Calculated properties

Calculations on the 16 O atoms (those within 4 Å of the defect) at an O vacancy holding two H (charge 0; as two H on metals; the missing O was bonded to 1 Ga and 2 Zn; nearest metals Ga at 1.9 Å, Zn at 1.9 Å, Zn at 2.1 Å, Zn at 3.1 Å and Ga at 3.3 Å) in a-InGaZnO (In:Ga:Zn = 1:1:2) with DFT-r2SCAN (remark: not checked against measurements; a learned potential made the glass) yield a mean initial-state ΔE_B(O 1s) relative to the same atoms with no defect of 0.01 eV. With harmonic transition-state theory on rev-vdW-DF2, we obtain for the reaction Ti(CH3CH(CH3)O)4* → Ti(CH3CH(CH3)O)3* + CH3CH(CH3)O* on Si-terminated C54-TiSi2(111) precovered with 3.3 N(CH3)2 per nm² (1.82 nm² cell) (remark: this method missed its lab check on clean surfaces' barriers; only an estimate, as no saddle converged; may be too fast, as any rise to the separated fragments isn't counted) a base-10 logarithm of the forward reaction rate constant in s⁻¹ at 200 °C of -11.1, a base-10 logarithm of the forward reaction rate constant in s⁻¹ at 300 °C of -7.3, a base-10 logarithm of the forward reaction rate constant in s⁻¹ at 400 °C of -4.7 and a log10(reaction probability per collision from the gas) at 300 °C, site blocking by the layer ignored of -18.9. With DD-r2SCAN, we obtain for the oxygen interstitial (O_i) in wurtzite aluminium nitride (net spin 1 μB at charge +1 and 0 μB at charge 0) (remark: the same atoms are lower as another defect) a total mass-weighted distortion ΔQ (+1/0) of 2.72 amu^½ Å and a largest atomic displacement between the +1 and 0 charge states of 0.40 angstrom. With DFT-r2SCAN, we obtain for a Zn atom (bonded to 4 O; 3.96 Å from the defect) at an O vacancy (charge 0; the missing O was bonded to 2 In, 1 Ga and 1 Zn; nearest metals In at 1.7 Å, Zn at 1.9 Å, Ga at 2.1 Å, In at 2.7 Å and Zn at 3.7 Å) in a-InGaZnO (In:Ga:Zn = 2:1:3) (remark: such values missed their lab check; a learned potential made the glass) a C_Q (e²qQ/h) of ⁶⁷Zn of 24.8 MHz and an EFG tensor asymmetry of 0.27. Calculations on the reaction HCl(g) → HCl(surface, split or whole) on HCl/a-HfO2 at 6.7 HCl adsorbed per nm², with 6.7 OH per nm² before adsorption (1.20 nm² cell) with rev-vdW-DF2//r2SCAN+rVV10 (remark: not checked against measurements; a rebuilt layer, which a real surface needn't reach; one patch of a glass that a learned potential made) yield an average reaction energy from 5.0 per nm² to this coverage of -0.58 eV. Calculations on Mg migration by the vacancy mechanism in Ti2CN (I41/amd) (an ordered alloy, on Ti's site, paired with a vacancy of Ti) with DFT-r2SCAN (remark: not checked against measurements) yield an impurity–vacancy binding energy (positive if attractive) of -0.06 eV. Calculations on the complex formed by substitutional manganese on the gallium site and substitutional arsenic on the nitrogen site (Mn_Ga–As_N) in alpha-gallium mononitride (charge -1, spin 5/2, about C3v symmetry, nucleus: Mn with 3 N at 2.05 Å and 1 As at 2.35 Å, part of the defect and with the most spin) with DD-PBE0 on HSE06 geometries (remark: transition-metal guests' couplings missed their lab check; the orbital term is left out, and may be large) yield an isotropic ⁵⁵Mn HFC a_iso of -83.1 MHz and a ⁵⁵Mn anisotropic hyperfine coupling b (A∥ = a + 2b) of -2.20 MHz. With DD-PBE0 on HSE06 geometries, we obtain for C on O's site next to F on O's site in monoclinic ZrO2 (P21/c) (charge 0, spin 1/2, on the O site with 4 Zr at a mean 2.21 Å and the O site with 3 Zr at a mean 2.09 Å, about C1 symmetry, nucleus: Zr with 6 O at 2.08 to 2.26 Å and 1 C at 2.27 Å, 2.27 Å from the atom with the most spin) (remark: this charge is never the stable one; the isotropic part is numerically unsure by about 3 MHz; the isotropic part lacks core polarization) an isotropic ⁹¹Zr HFCC of -39.8 MHz.